When Zn3SrBa3F14 (P31m) is calculated with HSE06 (remark: doubtful: it includes the strain energy of another functional's geometry), the mixing enthalpy with respect to P-62m Sr4Zn3F14 and P-62m Ba4Zn3F14 is -8.795 meV atom⁻¹.
When Zn3Sr2Ba2F14 (P3) is calculated with PBEsol, the mixing enthalpy with respect to P-62m Sr4Zn3F14 and P-62m Ba4Zn3F14 is 2.648 meV atom⁻¹.